Simulation summary

| formula | space group | method | remark | formation energy per atom [eV per atom] |
|---|---|---|---|---|
| rhombohedral NaYOS | R-3m | SevenNet-l3i5 (machine-learned potential) | - | -2.30 |
| tetragonal NiRuHf2 | P4/mmm | HSE06 | doubtful: it includes the strain energy of another functional's geometry | -0.63 |
| tetragonal Au2IrIn3 | P4/mmm | vdW-DF-cx | - | -0.03 |
| W2CuCS2 | P3m1 | PET-OMAD-S (machine-learned potential) | - | -0.23 |
| orthorhombic AlIn3P3As | Amm2 | PET-MAD-S 1.6 (machine-learned potential) | - | -0.44 |
| monoclinic Mo3Zr3C4 | C2 | r2SCAN+D3(BJ)-ATM | - | -0.45 |
| tetragonal CdAg2GeSe4 | I-4 | PBEsol | - | -0.26 |
| ScRhPtAu | Pmmm | PBEsol | - | -0.81 |
| tetragonal CuRu2NbTa2 | P4mm | HSE06 | - | -0.25 |
| trigonal Ta3VCN3 | P3m1 | LDA | - | -1.22 |
| CuAu-ordered AlCuSe2 | P-4m2 | rMS-RPBEl | - | -0.55 |
| B5N3PAs | Imm2 | rev-vdW-DF2 | doubtful: it includes the strain energy of another functional's geometry | -0.38 |
| HfMnPdRh | F-43m | RPA@PBEsol | doubtful: it includes the strain energy of another functional's geometry | -0.63 |
| monoclinic Hg6Se4TeS | Cm | HSE06 | - | -0.29 |
| Cu4SnSb | P4/mmm | r2SCAN | - | 0.16 |
| monoclinic HgCd2MgSSe3 | Pm | LAK | - | -0.80 |